First-principles data

Within r²SCAN, an O atom (bonded to 1 Ga and 3 Zn; 2.26 Å from the defect) at an O vacancy (charge +2; the missing O was bonded to 1 In, 1 Ga and 2 Zn; nearest metals Ga at 2.0 Å, Zn at 2.1 Å, Zn at 2.2 Å, In at 2.4 Å and Ga at 3.5 Å) in amorphous-phase InGaZnO$_{4}$ (remark: not checked against measurements; a learned potential made the glass; without the cell's charged background, about 0.2 eV higher per unit of positive charge; with the core hole its sign may differ) is found to have an initial-state O 1s binding energy relative to the average for oxygen in the defect-free film of 0.38 eV and an initial-state O 1s core-level shift (CLS) from the same atom's binding energy in the pristine structure of 0.76 eV.